DFT results

Within DFT-r2SCAN, neutral interstitial In in Ga2 In5 P3 Sb4 (Cm, monoclinic) (42-atom simulation cell) is found to have a maximum change in position of a host atom of 1.836 Å. Within HISS+SOC, Br6 Li2 Rb1 Sb1 (11-20) (R-3, rhombohedral) (d_slab = 10.3 Å) is found to have a computed minimum direct band gap of 3.691 eV.